Crystal, Symmetry, Case, Functional, Remark, Surface energy [J/m²], experiment
Al, Fm-3m, "(110) surface, 4.3 Å film", PBE, doubtful: it includes the strain energy of another functional's geometry, 0.97, Al (Fm-3m): mean surface energy = 0.98 J/m² (crystal-vapor)